NaTl2InCl4 (space group P2/m) by r2SCAN+rVV10 → effective mass of holes at 18° to the bc-plane normal 0.34 mₑ, hole effective mass at 18° from the c axis 0.42 mₑ, hole effective mass along the b axis 0.46 mₑ
Ag4ZnF7 (space group C2/m) by r2SCAN meta-GGA → principal component of the electric field gradient at the zinc site 3.77 ×10²¹ V/m², asymmetry parameter of the electric field gradient at Zn 0.94, unsigned quadrupole coupling constant (QCC) of Zn 11.1 MHz, highest ν_NQR(Zn) 2.97 MHz
monoclinic CuNi (space group Cm) by r2SCAN meta-GGA (remark: metallic, and in good metals electrons carry most of the heat) → ratio of bulk to shear moduli (K/G) 2.70, longitudinal acoustic velocity 5.50 km/s, S-wave velocity V_S 2.74 km/s, Debye velocity 3.07 km/s, Debye temperature θ_D 412 K, κ_ph,min 1.2 W m⁻¹ K⁻¹
triclinic CoFO4S (space group P-1) by r2SCAN+U → DOS effective mass m_d* of the conduction band 5.4 mₑ, effective density of states at the conduction band edge at 300 K 3.1e+20 cm⁻³, gap to the next-higher conduction band in the same spin channel 0.07 eV, effective hole mass 4.4 mₑ, hole density-of-states effective mass 3.8 mₑ, effective density of states for holes at T = 300 K 1.9e+20 cm⁻³
TlBa2BiS5 (space group Cmc21) by r2SCAN+rVV10 → mean atomic volume 27 Å³/atom
Mg3Ag4Zn (space group I4/mmm) by r2SCAN meta-GGA → reflectance trough wavelength 600 nm, minimum reflectance of the dip 56 %
tetragonal In2Pt8Sb (space group P4/mmm) by r2SCAN meta-GGA → ħω_p 3.21 eV, root-mean-square Fermi velocity 3.70 ×10⁵ m/s, ρ_0 × λ 21.6 ×10⁻¹⁶ Ω m², minimum unscreened plasma frequency 3.03 eV, maximum plasma frequency 3.30 eV, resistivity–mean free path product along the best axis 20.4 ×10⁻¹⁶ Ω m²
monoclinic FeO8RbS2 (space group C2/m) by r2SCAN+U shifted to the HSE06 gap → refractive index in the long-wavelength limit 1.67, high-frequency relative permittivity 2.78, refractive index at 589 nm 1.71, double refraction at long wavelengths 0.011, optical birefringence at 589 nm 0.020, V_d 20